Simulation summary

r2SCAN molecular dynamics run on unpassivated a-Al2O3, recoil ejection of O from the surface, single recoil event of 11.21 eV, outermost O knocked outward at 0° to the surface normal, 2 O-Al bonds to the substrate, 1.11 nm² supercell at 0 K (remark: a learned potential made the glass) finished: O height change z(56.4 fs) − z(0) = 3.52 Å, O height change z(71.29 fs) − z(0) = 4.01 Å, O height change z(89.53 fs) − z(0) = 4.55 Å